1. amorphous mixed oxide of indium, gallium and zinc in the atomic proportions 1:3:2, O atom (bonded to 3 Ga and 1 Zn; 2.79 Å from the defect) at an O vacancy holding two H (charge 0; as two H on metals; the missing O was bonded to 1 Ga and 3 Zn; nearest metals Ga at 1.8 Å, Zn at 2.0 Å, Zn at 2.2 Å, Zn at 2.2 Å and Ga at 3.0 Å): r2SCAN (remark: not checked against measurements; a learned potential made the glass; with the core hole its sign may differ) O 1s binding energy shift in the initial-state approximation, relative to the O mean in the pristine film 0.88 eV, initial-state O 1s core-level shift (CLS) from the same atom's binding energy in the pristine structure 0.04 eV
2. reaction Mo((CH3)3CN)2(N(CH3)2)2* → Mo((CH3)3CN)2(CH3NCH2)(N(CH3)2)* + H* on Mo(110): optB88-vdW//rev-vdW-DF2 (remark: the same calculation in rev-vdW-DF2 missed its lab check) reaction barrier measured from the adsorbed reactant 0.49 eV, E$_{TS}$ − E(gas-phase reactant) -4.19 eV
3. vanadium disilicide (VSi$_2$) [P6$_2$22, no. 180], off-center O on V's site: r²SCAN + defect scattering theory (remark: not checked against measurements; only the initial slope, as a whole at.% may add far less) Tr(Δρ$_0$)/(3c) (c → 0) 78.0 μΩ cm per at.%, specific residual resistivity along the a axis (dilute limit) 93.2 μΩ cm per at.%, dilute-limit defect resistivity per at.% for current along c 47.7 μΩ cm per at.%
4. cyclo[C(CH2CH3)(O)CHCHCHCH] adsorbed on Rh(211): rev-vdW-DF2 minimum bond length from adsorbed-species oxygen to surface rhodium 2.04 Å, minimum bond length from adsorbed-species carbon to surface rhodium 2.14 Å, longest C–C bond in the adsorbed species 1.54 Å, intramolecular C–O bond length of the adsorbed species 1.46 Å
5. Si(100)-(2×1) passivated with one H per dimer atom (two per dimer), etch step (*Si)2(*SiH)SiH + HCl(g) → (*Si)2SiHCl + *SiH2 (HCl breaking the Si-Si dimer bond), periodic surface cell, 1.18 nm² in area: ωB97M-V//r²SCAN+rVV10 with a CCSD(T) cluster correction (remark: r2SCAN+rVV10 missed its lab check on barriers) energy barrier from the adsorbed state 1.58 eV, transition state energy with respect to the separated reactants 1.44 eV, transition-state energy relative to the final state, E$_{TS}$ − E$_{FS}$ 2.38 eV, maximum energy climb along the reaction path, from any state to a later one 1.58 eV
6. reaction Ti(CH3CH(CH3)O)3(CH3C(CH3)O)* → Ti(CH3CH(CH3)O)3* + CH3C(CH3)O* on Al-terminated Al3Ti(110): rev-vdW-DF2 d(Ti–O) at the transition state for the bond being cleaved 3.83 Å, ν‡ (magnitude of the imaginary frequency, fixed slab) 51 1/cm, net QTAIM charge on the adsorbate in the transition state -2.69 e, ZPE correction to E$_a$,fwd -0.03 eV
7. β-Si3N4(0001) with 6.0 OH and 6.0 NH per nm², reaction O-H* + SiMe2(NMe2)2 → O-SiMe2(NMe2)* + HNMe2 (SiMe2(NMe2)2 = bis(dimethylamino)dimethylsilane), 1.50 nm² cell: r²SCAN+rVV10 (remark: this method missed its lab check on barriers; a lower path may exist; the slab has a lower form) reaction barrier from the adsorbed state 0.76 eV, E$_{TS}$ relative to the separated reactants -0.22 eV
8. Ruddlesden-Popper Ba2ZrO4, stress-free, space group P42/ncm, the ideal Ruddlesden-Popper cell's axes a ≤ b, single domain at 0 K and fixed strain: PBEsol (remark: functionals give different space groups) mean zero-frequency dielectric permittivity ε(0) 40.0, static dielectric constant along a 49.5, static permittivity ε$_b$ 49.5, c-axis static κ 20.9